Computed values

Calculations on Ga3Hf3Ni2Rh (P-62m, No. 189) with DFT (r2SCAN) yield a shear elastic modulus of 76.8 GPa, a tensile modulus of 200 GPa, a Poisson's coefficient ν of 0.30, a density of 11.4 g/cm^3, a bulk modulus B of 165 GPa and a universal anisotropic index of 0.67. With DFT (r2SCAN), we obtain for AlPt2Sr2 (Fdd2, No. 43) a shear elastic modulus of 32.4 GPa, a tensile modulus of 83.9 GPa, a Poisson's coefficient ν of 0.30, a density of 8.17 g/cm^3, a bulk modulus B of 67.8 GPa and a universal anisotropic index of 0.16.